First-principles data

formula, system, method, remark, energy relative to 2 perovskite SrSnO3 + 1 rock-salt SrO [meV per formula unit]
RP-phase Sr3Sn2O7, at zero stress, DFT (LDA), not checked against measurements, -95.5